Simulation summary

tetragonal yttrium dicarbide (001) (#139), 6.1 Å film
functional: HSE
remark: doubtful: it includes the strain energy of another functional's geometry
surface energy: 1.07 J/m²

ZrInSeS (11-20) (#160), 5.4 Å film
functional: r2SCAN+SOC
average DOS within approximately ±0.2 eV of the Fermi level: 0.265 states/eV per atom